the RPA on formation and cohesion (on r²SCAN's orbitals) predicts that Mo2TiN4 in C2/m, no. 12 (remark: from hcp Ti) has a RPA-calculated E_form of -0.61 eV atom⁻¹.

the RPA on formation and cohesion (on r²SCAN's orbitals) predicts that Sc2NiF10 in C2/m, no. 12 has a RPA-calculated E_form of -3.04 eV atom⁻¹ and a RPA cohesive energy of 4.53 eV atom⁻¹.

the RPA on formation and cohesion (on r²SCAN's orbitals) predicts that Sc4C3 in I-43d, no. 220 has a RPA-calculated E_form of -0.64 eV atom⁻¹ and a RPA cohesive energy of 5.94 eV atom⁻¹.

the RPA on formation and cohesion (on r²SCAN's orbitals) gives ZrSiO4 in I41/amd (remark: from hcp Zr) a RPA-calculated E_form of -3.41 eV atom⁻¹. As measured, it has a formation enthalpy of -2035.5 kJ/mol (zircon, 298 K, drop solution calorimetry).

the RPA on formation and cohesion (on r²SCAN's orbitals) gives CsSb in P21/c a RPA-calculated E_form of -0.58 eV atom⁻¹.

the RPA on formation and cohesion (on r²SCAN's orbitals) gives Br2O3 (dibromine trioxide) in P-1, no. 2 a RPA-calculated E_form of 0.31 eV atom⁻¹ and a RPA cohesive energy of 1.63 eV atom⁻¹.

the RPA on formation and cohesion (on r²SCAN's orbitals) predicts that Ti4CaO9 in P4/n, no. 85 (remark: from hcp Ti) has a RPA-calculated E_form of -3.17 eV atom⁻¹.

the RPA on formation and cohesion (on r²SCAN's orbitals) predicts that HfPtCu in Cmcm has a RPA-calculated E_form of -0.78 eV atom⁻¹ and a RPA cohesive energy of 5.85 eV atom⁻¹.

the RPA on formation and cohesion (on r²SCAN's orbitals) predicts that Si2O3I2 in P321, no. 150 has a RPA-calculated E_form of -2.08 eV atom⁻¹ and a RPA cohesive energy of 4.74 eV atom⁻¹.

the RPA on formation and cohesion (on r²SCAN's orbitals) predicts that GaNiSc in Pnma, no. 62 has a RPA-calculated E_form of -0.67 eV atom⁻¹ and a RPA cohesive energy of 4.31 eV atom⁻¹.

the RPA on formation and cohesion (on r²SCAN's orbitals) gives AlAsO4 (aluminum orthoarsenate) in P3_121, no. 152 a RPA-calculated E_form of -2.29 eV atom⁻¹ and a RPA cohesive energy of 4.93 eV atom⁻¹. Experiment gives AlAsO4 (P3121) a formation enthalpy of -1431.1 kJ/mol (298.15 K).

the RPA on formation and cohesion (on r²SCAN's orbitals) predicts that VO2F (vanadium dioxide fluoride) in Cc, no. 9 has a RPA-calculated E_form of -2.40 eV atom⁻¹.

the RPA on formation and cohesion (on r²SCAN's orbitals) gives NiAs-type SnIr (remark: from white Sn) a RPA-calculated E_form of -0.32 eV atom⁻¹.

the RPA on formation and cohesion (on r²SCAN's orbitals) gives Hf3GeC2 in P6_3/mmc, no. 194 a RPA-calculated E_form of -0.95 eV atom⁻¹ and a RPA cohesive energy of 7.13 eV atom⁻¹.

the RPA on formation and cohesion (on r²SCAN's orbitals) gives YSn in Cmcm (remark: from white Sn) a RPA-calculated E_form of -0.90 eV atom⁻¹.

the RPA on formation and cohesion (on r²SCAN's orbitals) gives C8HS in P1, no. 1 a RPA-calculated E_form of 0.00 eV atom⁻¹ and a RPA cohesive energy of 6.19 eV atom⁻¹.